Calculated properties

CH3* + SiH* formation from SiHCH3* on the (210) plane of HfSi with a terminating Si layer (unit cell edges b < c < a) | rev-vdW-DF2 | transition-state C–Si bond length for the bond being broken: 2.94 Å | imaginary frequency of the transition state (magnitude, rigid slab): 114 1/cm | net Bader charge on the adsorbate in the activated complex: -0.70 e | E_ZPE(TS) − E_ZPE(IS): -0.09 eV